Relaxed structures from a DFT study of the reaction NH2* + H2S → SH* + NH3 (surface group's replacement) on amorphous Si3N4 with 4.3 NH2 and 4.3 NH per nm²

They can include metastable forms, forms that only their symmetry keeps from distorting, and reference structures, such as a clean host or a free molecule. Many lattices were held, and may come from another functional. Learned potentials proposed many of the starting structures, and made any amorphous part.

A slab (27 H, 45 N, 1 S and 31 Si atoms), relaxed in r2SCAN+rVV10 with the first 39 atoms held:
104
Lattice="10.7284 0 0 0.5929 10.8538 0 0 0 25" pbc="T T F"
H 2.188 4.547 6
H 5.754 2.33 6.18
H 10.494 4.261 6.169
H 3.997 7.335 6.398
H 6.981 8.052 6.418
H 3.483 2.948 6.589
H 6.258 10.457 6.727
H 5.228 4.859 6.786
Si 1.007 4.577 6.898
H 1.956 8.568 7.009
H 10.335 1.802 7.179
N 3.734 6.919 7.282
Si 5.192 1.868 7.478
N 3.711 2.662 7.536
N 8.811 6.255 7.483
H 2.967 10.382 7.474
N 5.474 0.144 7.553
H 8.732 0.884 7.606
H 11.187 8.916 7.608
N 0.959 6.191 7.706
Si 7.428 7.49 7.714
N 8.138 0.096 7.828
Si 4.791 5.75 7.882
Si 2.231 7.385 7.867
N 10.335 8.554 8.019
N 1.193 3.546 8.275
Si 10.277 6.88 8.401
N 3.258 10.443 8.433
Si 10.619 2.415 8.501
N 6.178 6.616 8.522
Si 6.697 0.455 8.707
N 6.376 2.136 8.839
Si 2.889 3.427 8.774
Si 9.291 9.658 8.783
Si 8.696 4.95 8.914
N 7.897 8.588 8.904
N 9.094 3.269 8.985
N 3.942 4.813 9.137
N 2.371 7.853 9.543
Si 2.262 0.795 9.617
N 0.54 1.137 9.559
Si 3.486 9.263 9.63
Si 7.497 3.029 9.839
N 9.8 5.964 9.784
N 7.275 4.741 9.894
N 3.081 2.26 9.995
N 4.979 8.625 9.996
Si 6.637 8.918 10.039
Si 6.423 6.2 10.215
N 7.101 10.532 10.343
N 9.645 10.52 10.315
Si 3.922 5.094 10.825
N 3.426 10.561 10.81
Si 10.527 0.266 10.897
Si 1.958 7.074 11.099
N 7.035 7.589 11.097
N 5.01 6.284 11.248
N 2.289 5.343 11.268
Si 10.029 5.754 11.444
N 7.792 2.46 11.459
Si 8.423 10.339 11.51
Si 3.651 2.444 11.622
N 4.624 3.792 11.609
Si 4.696 7.945 11.613
N 0.967 9.677 11.605
N 11.103 7.059 11.75
N 10.514 4.119 11.809
N 3.031 7.99 12.14
N 4.738 1.269 12.248
N 10.486 1.356 12.262
Si 9.439 2.757 12.278
Si 1.445 4.228 12.337
Si 4.376 10.704 12.268
Si 10.632 8.581 12.422
N 8.955 8.863 12.372
H 5.088 4.009 12.489
N 8.732 6.034 12.519
Si 7.912 7.514 12.544
Si 6.452 1.775 12.551
N 2.2 2.684 12.558
N 5.26 9.275 12.585
Si 2.139 9.36 12.843
N 7.386 0.388 12.897
H 8.527 5.318 13.205
Si 1.264 1.374 13.261
N 2.943 10.818 13.323
H 5.768 9.115 13.45
H 7.899 10.688 13.738
N 6.218 2.895 13.823
N 9.075 3.187 13.924
N 0.853 8.81 13.868
H 1.041 6.207 14.025
N 7.019 7.631 14.029
H 7.036 3.348 14.212
H 6.354 6.89 14.224
H 9.803 3.775 14.325
S 1.522 5 14.372
H 8.919 2.396 14.542
H 5.476 2.732 14.487
H 0.929 8.212 14.677
H 7.599 7.763 14.849
N 0.84 1.591 14.904
H 0.525 2.486 15.248
H 1.509 1.186 15.545

A slab (27 H, 45 N, 1 S and 31 Si atoms), relaxed in r2SCAN+rVV10 with the first 39 atoms held:
104
Lattice="10.7284 0 0 0.5929 10.8538 0 0 0 25" pbc="T T F"
H 2.188 4.547 6
H 5.754 2.33 6.18
H 10.494 4.261 6.169
H 3.997 7.335 6.398
H 6.981 8.052 6.418
H 3.483 2.948 6.589
H 6.258 10.457 6.727
H 5.228 4.859 6.786
Si 1.007 4.577 6.898
H 1.956 8.568 7.009
H 10.335 1.802 7.179
N 3.734 6.919 7.282
Si 5.192 1.868 7.478
N 3.711 2.662 7.536
N 8.811 6.255 7.483
H 2.967 10.382 7.474
N 5.474 0.144 7.553
H 8.732 0.884 7.606
H 11.187 8.916 7.608
N 0.959 6.191 7.706
Si 7.428 7.49 7.714
N 8.138 0.096 7.828
Si 4.791 5.75 7.882
Si 2.231 7.385 7.867
N 10.335 8.554 8.019
N 1.193 3.546 8.275
Si 10.277 6.88 8.401
N 3.258 10.443 8.433
Si 10.619 2.415 8.501
N 6.178 6.616 8.522
Si 6.697 0.455 8.707
N 6.376 2.136 8.839
Si 2.889 3.427 8.774
Si 9.291 9.658 8.783
Si 8.696 4.95 8.914
N 7.897 8.588 8.904
N 9.094 3.269 8.985
N 3.942 4.813 9.137
N 2.371 7.853 9.543
Si 2.261 0.794 9.616
N 0.54 1.14 9.563
Si 3.487 9.261 9.629
Si 7.496 3.03 9.838
N 9.802 5.958 9.786
N 7.272 4.741 9.89
N 3.074 2.262 9.998
N 4.98 8.624 9.994
Si 6.638 8.918 10.039
Si 6.426 6.201 10.216
N 7.101 10.532 10.343
N 9.643 10.524 10.313
Si 3.922 5.097 10.823
N 3.43 10.559 10.805
Si 10.522 0.27 10.896
Si 1.961 7.075 11.099
N 7.035 7.592 11.099
N 5.013 6.284 11.248
N 2.294 5.346 11.273
Si 10.035 5.756 11.45
N 7.787 2.462 11.46
Si 8.424 10.34 11.51
Si 3.652 2.446 11.622
N 4.627 3.792 11.601
Si 4.701 7.945 11.611
N 0.965 9.692 11.615
N 11.106 7.065 11.739
N 10.525 4.121 11.837
N 3.035 7.995 12.137
N 4.737 1.269 12.243
N 10.474 1.361 12.267
Si 9.426 2.773 12.283
Si 4.376 10.702 12.262
Si 1.457 4.252 12.369
Si 10.64 8.579 12.423
N 8.96 8.867 12.371
Si 6.445 1.777 12.547
H 5.088 4.019 12.478
N 8.718 6.025 12.505
Si 7.919 7.514 12.543
N 2.213 2.693 12.579
N 5.262 9.276 12.585
Si 2.139 9.359 12.845
N 7.385 0.393 12.899
Si 1.262 1.384 13.228
H 8.618 5.353 13.258
N 2.943 10.828 13.313
H 5.778 9.121 13.446
H 7.85 10.671 13.72
N 6.193 2.874 13.831
N 9.009 3.207 13.914
N 0.863 8.785 13.876
N 7.036 7.651 14.034
H 6.926 3.477 14.175
H 6.357 6.926 14.237
S 1.574 5.197 14.322
H 5.373 2.814 14.413
H 9.83 3.529 14.42
H 8.595 2.454 14.453
H 0.989 8.029 14.538
N 0.784 1.767 14.847
H 7.63 7.769 14.847
H 1.337 4.027 14.953
H 10.66 1.3 15.136
H 1.505 1.527 15.519

A slab (27 H, 45 N, 1 S and 31 Si atoms), relaxed in r2SCAN+rVV10 with the first 39 atoms held:
104
Lattice="10.7284 0 0 0.5929 10.8538 0 0 0 25" pbc="T T F"
H 2.188 4.547 6
H 5.754 2.33 6.18
H 10.494 4.26 6.169
H 3.997 7.335 6.398
H 6.981 8.052 6.418
H 3.483 2.948 6.589
H 6.258 10.457 6.727
H 5.228 4.858 6.786
Si 1.007 4.578 6.898
H 1.956 8.568 7.009
H 10.335 1.802 7.178
N 3.734 6.919 7.282
Si 5.192 1.868 7.478
N 3.711 2.662 7.536
N 8.811 6.255 7.483
H 2.967 10.382 7.474
N 5.474 0.144 7.553
H 8.732 0.884 7.606
H 11.187 8.916 7.608
N 0.959 6.191 7.706
Si 7.428 7.49 7.714
N 8.138 0.096 7.828
Si 4.791 5.75 7.882
Si 2.231 7.385 7.867
N 10.335 8.554 8.019
N 1.193 3.546 8.276
Si 10.277 6.88 8.401
N 3.258 10.443 8.433
Si 10.619 2.415 8.501
N 6.178 6.616 8.522
Si 6.696 0.455 8.708
N 6.376 2.136 8.84
Si 2.89 3.427 8.774
Si 9.291 9.658 8.783
Si 8.696 4.95 8.914
N 7.897 8.588 8.904
N 9.094 3.269 8.985
N 3.942 4.813 9.137
N 2.371 7.853 9.543
Si 2.26 0.794 9.616
N 0.539 1.139 9.563
Si 3.487 9.261 9.629
Si 7.495 3.03 9.838
N 9.803 5.957 9.785
N 7.272 4.741 9.888
N 3.074 2.262 9.998
N 4.98 8.624 9.996
Si 6.639 8.918 10.039
Si 6.426 6.201 10.216
N 7.101 10.532 10.343
N 9.643 10.521 10.314
Si 3.923 5.098 10.823
N 3.429 10.559 10.806
Si 10.521 0.271 10.897
Si 1.961 7.077 11.1
N 7.038 7.592 11.098
N 5.014 6.284 11.248
N 2.295 5.348 11.274
Si 10.035 5.755 11.448
N 7.786 2.463 11.46
Si 8.423 10.338 11.511
Si 3.652 2.447 11.621
N 4.628 3.792 11.6
Si 4.7 7.945 11.613
N 0.964 9.693 11.618
N 11.105 7.066 11.738
N 10.526 4.12 11.832
N 3.034 7.996 12.138
N 4.737 1.269 12.242
N 10.473 1.362 12.267
Si 9.426 2.775 12.281
Si 4.377 10.703 12.261
Si 1.456 4.253 12.367
Si 10.64 8.579 12.425
N 8.96 8.866 12.375
Si 6.446 1.776 12.545
H 5.084 4.019 12.48
N 8.716 6.02 12.5
Si 7.92 7.511 12.543
N 2.213 2.695 12.578
N 5.265 9.277 12.584
Si 2.14 9.361 12.847
N 7.384 0.392 12.898
Si 1.262 1.386 13.228
H 8.614 5.346 13.251
N 2.944 10.83 13.314
H 5.762 9.114 13.455
H 7.854 10.674 13.722
N 6.192 2.867 13.834
N 9.008 3.217 13.909
N 0.865 8.785 13.878
N 7.039 7.638 14.035
H 6.918 3.475 14.182
S 1.558 5.199 14.322
H 6.401 6.88 14.256
H 5.378 2.787 14.422
H 9.827 3.544 14.415
H 8.589 2.47 14.454
H 0.989 8.031 14.542
N 0.78 1.769 14.845
H 7.63 7.802 14.843
H 1.328 4.026 14.949
H 10.645 1.319 15.126
H 1.491 1.517 15.524

A slab (27 H, 45 N, 1 S and 31 Si atoms), relaxed in r2SCAN+rVV10 with the first 39 atoms held:
104
Lattice="10.7284 0 0 0.5929 10.8538 0 0 0 25" pbc="T T F"
H 2.188 4.547 6
H 5.754 2.33 6.18
H 10.494 4.261 6.169
H 3.997 7.335 6.398
H 6.981 8.052 6.418
H 3.483 2.948 6.589
H 6.258 10.457 6.727
H 5.228 4.859 6.786
Si 1.007 4.577 6.898
H 1.956 8.568 7.009
H 10.335 1.802 7.179
N 3.734 6.919 7.282
Si 5.192 1.868 7.478
N 3.711 2.662 7.536
N 8.811 6.255 7.483
H 2.967 10.382 7.474
N 5.474 0.144 7.553
H 8.732 0.884 7.606
H 11.187 8.916 7.608
N 0.959 6.191 7.706
Si 7.428 7.49 7.714
N 8.138 0.096 7.828
Si 4.791 5.75 7.882
Si 2.231 7.385 7.867
N 10.335 8.554 8.019
N 1.193 3.546 8.275
Si 10.277 6.88 8.401
N 3.258 10.443 8.433
Si 10.619 2.415 8.501
N 6.178 6.616 8.522
Si 6.697 0.455 8.707
N 6.376 2.136 8.839
Si 2.889 3.427 8.774
Si 9.291 9.658 8.783
Si 8.696 4.95 8.914
N 7.897 8.588 8.904
N 9.094 3.269 8.985
N 3.942 4.813 9.137
N 2.371 7.853 9.543
Si 2.262 0.794 9.618
N 0.539 1.137 9.562
Si 3.486 9.26 9.628
Si 7.498 3.028 9.838
N 9.794 5.972 9.782
N 7.275 4.74 9.894
N 3.073 2.263 10.002
N 4.98 8.624 9.995
Si 6.639 8.917 10.039
Si 6.424 6.199 10.215
N 7.102 10.531 10.345
N 9.647 10.52 10.316
Si 3.923 5.09 10.826
N 3.43 10.558 10.808
Si 10.529 0.266 10.9
Si 1.965 7.06 11.102
N 7.034 7.59 11.099
N 5.013 6.281 11.247
N 2.298 5.336 11.281
Si 10.03 5.746 11.436
N 7.795 2.456 11.456
Si 8.426 10.335 11.51
Si 3.655 2.448 11.627
N 4.636 3.789 11.602
Si 4.704 7.942 11.611
N 0.965 9.676 11.607
N 10.515 4.111 11.769
N 11.11 7.046 11.758
N 3.037 7.986 12.14
N 4.743 1.269 12.247
N 10.497 1.359 12.274
Si 9.443 2.772 12.272
Si 4.384 10.703 12.261
Si 1.426 4.242 12.371
Si 10.639 8.57 12.421
N 8.962 8.858 12.372
Si 6.46 1.773 12.547
H 5.114 4.002 12.476
N 8.731 6.024 12.513
Si 7.919 7.508 12.543
N 2.218 2.702 12.588
N 5.264 9.275 12.584
Si 2.145 9.355 12.831
N 7.391 0.385 12.896
Si 1.287 1.384 13.248
H 8.538 5.303 13.199
N 2.944 10.816 13.313
H 5.77 9.113 13.449
H 7.91 10.689 13.741
N 6.223 2.894 13.819
N 9.075 3.24 13.905
N 0.865 8.802 13.872
N 1.287 4.837 13.991
N 7.033 7.634 14.031
H 0.991 5.799 14.097
H 7.036 3.367 14.198
H 9.872 3.74 14.301
H 6.416 6.862 14.262
H 8.879 2.462 14.527
H 5.501 2.704 14.499
H 2.058 4.639 14.615
H 0.97 8.132 14.621
H 7.611 7.833 14.839
S 0.841 1.74 15.328
H 1.104 0.459 15.626
